DFT results

We ran PBE0-D3(BJ)//ωB97X-D3(BJ) on the gas-phase dissociative electron attachment e⁻ + PhOMe → C7H7O (SMILES [CH2]Oc1ccccc1) + H⁻ (parent molecule: anisole) (remark: not checked against measurements) and found that its thermochemical threshold energy at 0 K is 3.39 eV.

We ran r2SCAN on a Zn atom (neighbours O at 1.93, 1.96, 1.96 and 2.06 Å; nearest metal Zn at 2.63 Å; 2.61 Å from the defect) at interstitial H (charge +1; as a hydroxyl; nearest metals Zn at 2.4 Å, Zn at 2.5 Å, Zn at 2.6 Å, In at 2.7 Å and Zn at 2.8 Å) in non-crystalline In-Zn oxide of metal composition In:Zn = 1:3 (remark: such values missed their lab check; a learned potential made the glass; includes a lasting rearrangement of the glass) and found that its quadrupole coupling C_Q of ⁶⁷Zn is 25.6 MHz and its field-gradient asymmetry η is 0.59.

When silicon-site titanium in sinoite (disilicon dinitride oxide) (charge -1, spin 1/2, about C1 symmetry, nucleus: Si with 1 O at 1.64 Å and 3 N at 1.67 to 1.75 Å, 2.99 Å from the atom with the most spin) is calculated with r2SCAN on HSE06 geometries, the net spin on the atom (in its Voronoi cell) is 0.007 electrons.

We ran RPBE on Pt_4 cluster on the bare TiN(111) surface with Ti as the outermost layer (without surface reaction) (remark: the same calculation in r2SCAN+rVV10 missed its lab check; a larger cell may hold a lower, longer shape; the slab's magnetism may be an artefact) and found that its energy of the heaped or upright form less the flat-lying form is 2.85 eV.

When the initial uptake of bis(tert-butylimido)bis(dimethylamido)molybdenum after the inhibitor (dimethylamino)trimethylsilane (100 Pa; a full layer wherever it stays) on bare W(110) versus amorphous Si3N4 with 4.3 NH2 and 4.3 NH per nm² (precursor at 10 Pa) is calculated with transition-state theory on optB88-vdW//r2SCAN+rVV10 (no better than guessing on published processes) (remark: r2SCAN+rVV10 missed its lab check on sticking probabilities; first steps on ideal surfaces, not a film's selectivity; one patch of a glass that a learned potential made; the slab has a lower form; this approach missed its lab check on selectivity; uptake on W(110) may be too low), the log10 of the uptake rate on W(110) over that on Si3N4 (150 °C) is -22.7 and the log10 of the uptake rate on W(110) over that on Si3N4 (250 °C) is -18.7.

When the P21/c monoclinic phase of ZrO2 with La dopants on 6.25% of cation sites and Ta co-dopants on 6.25% (zero stress, one Zr28La2Ta2O64 special quasirandom structure (SQS)) is calculated with r2SCAN+rVV10, the mean Born effective charge of La is 4.35 e, the mean Born effective charge of Zr is 5.32 e, the mean Born effective charge of Ta is 6.34 e and the mean Born effective charge of O is -2.66 e.

When Fe substituting for Al at the I1 intrinsic stacking fault on (0001) in hexagonal aluminum nitride (#186) (defect charge of 0) is calculated with r2SCAN, the magnetic moment of Fe (on the site nearest the fault plane) is 3.88 μB and the magnetic moment of Fe (far from the fault) is 3.89 μB.

We ran LAK on r2SCAN geometries on an O atom (bonded to 2 In and 1 Ga; 2.64 Å from the defect) at an O vacancy holding two H (charge +2; as one H on metal and a hydroxyl; the missing O was bonded to 2 In and 1 Ga; nearest metals Ga at 1.8 Å, In at 2.2 Å, In at 2.4 Å, Ga at 3.4 Å and Zn at 3.5 Å) in amorphous In-Ga-Zn-O (In:Ga:Zn = 3:1:2) (remark: such values missed their lab check; a learned potential made the glass; the sign means little, as η is near 1) and found that its quadrupole coupling C_Q of ¹⁷O is -4.81 MHz.

We ran ωB97M-V//ωB97X-D3(BJ) on the gas-phase dissociative electron attachment e⁻ + AlCl2(dmp) → AlCl2 + dmp⁻ (dmp: 3-dimethylaminopropyl) (remark: not checked against measurements) and found that its thermochemical threshold energy at 0 K is 4.82 eV.

When substitutional niobium in diamond cubic silicon (q = +1, Nb relaxed off-site, no electron–phonon scattering, defect density 1e20 cm⁻³) is calculated with HSE06 (partly with r2SCAN force constants) + T-matrix and Boltzmann transport (remark: the same calculation in r2SCAN missed its lab check on dopants that give free carriers; from a small supercell, whose images affect the defect strongly), the lattice thermal conductivity at 300 K (with only the defect's mass change) is 93.4 W/(m K) and the lattice thermal conductivity at 300 K (with only the defect's force-constant change) is 87.4 W/(m K).

We ran r2SCAN with a full core hole on an O atom (neighbours Ga at 1.82 Å (which has 4 O), Ga at 1.87 Å (5 O), Ga at 1.94 Å (5 O); 3.14 Å from the defect) at an O vacancy (charge +2; the missing O was bonded to 3 Ga; nearest metals Ga at 1.8 Å, Ga at 2.2 Å, Ga at 2.4 Å, Ga at 2.4 Å and Ga at 3.2 Å) in am-Ga2O3 (remark: such values missed their lab check; a learned potential made the glass; includes a lasting rearrangement of the glass) and found that its shift of the onset of the O K-edge absorption (relative to the same atom without the defect) is 0.65 eV and its shift of the centroid of the O K-edge absorption (relative to the same atom without the defect) is 0.55 eV.

When the first transition state in the aqueous oxidation of the Si-Si bond of Si(OH)3-SiH3 (a cluster model of silicon) by HO2⁻ (6 further explicit waters, etchant at 1 mol/L, multistep oxidation; at this point: Si-O forms) is calculated with B3LYP-D4/C-PCM, the Si-Si distance (bond to the leaving group) is 2.338 Å, the magnitude of the imaginary frequency is 102 cm-1, the Si-O distance (forming bond) is 2.417 Å and the angle between the forming bond and the bond to the leaving group is 75 degrees.

We ran r2SCAN + Landauer transport on Ti solute at the Σ9 (221)[1-10] STGB in fcc Cu (substitutional at Cu site, 1.3 solute atoms/nm²) (remark: this method missed its lab check on pure metals' clean boundaries; may not be converged) and found that its specific resistance added to the clean boundary's is 0.151 fΩ m², its specific resistance is 0.401 fΩ m², its mean electron reflection probability is 31.4 % and its Landauer conductance per area is 0.7824 ×10¹⁵ S/m².

We ran r2SCAN on an In atom (bonded to 5 O; to 6 O without the defect; 2.18 Å from the defect) at an O vacancy (charge +2; the missing O was bonded to 1 In and 2 Ga; nearest metals In at 2.2 Å, Ga at 2.2 Å, Ga at 2.3 Å, In at 3.4 Å and Zn at 3.4 Å) in amorphous In-Ga-Zn-O (In:Ga:Zn = 2:3:1) (remark: such values missed their lab check, which had only other elements; a learned potential made the glass) and found that its quadrupole coupling C_Q of ¹¹⁵In is -188 MHz and its field-gradient asymmetry η is 0.66.

When an O atom (neighbours Zn at 1.98 Å (which has 4 O), In at 2.13 Å (6 O), Ga at 2.18 Å (5 O), In at 2.20 Å (6 O)) in a-InGaZnO4 (cooling rate 3 K/ps) (pristine, quenched model 1) is calculated with LAK ΔSCF on r2SCAN geometries (remark: not checked against measurements; a learned potential made the glass), the core-level O 1s binding-energy shift (relative to its element's mean in the defect-free film) is -0.33 eV.

We ran r2SCAN+rVV10 with PBEsol's Born charges and ε∞ on the perovskite phase of BaTiO3 ((001) film clamped to the lattice of SrMoO3, space group Cm, pseudocubic axes a ≤ b, single domain at 0 K and fixed strain) (remark: this method missed its lab check; the cell is polar, so this may be a frozen ferroelectric's response) and found that its permittivity between fields of ±1 MV/cm (normal to the film) is 28.1, its polarization induced by 1 MV/cm (normal to the film, in the stiffer sense) is 2.30 μC/cm² and its energy density stored at 1 MV/cm (normal to the film, in the stiffer sense) is 1.13 J/cm³.